Crystal; Case; Functional; QTAIM atomic charge of Al in the ground state [e]; Shift in the QTAIM atomic charge of Al from its value in the defect-free crystal [e]
alpha-Al2O3; hafnium-silicon pair (Hf_{Al}–Si_{Al}), charge -2, atom: Al with 3 O at 1.79 Å, 2.4 Å from the defect; r2SCAN; 2.38; -0.13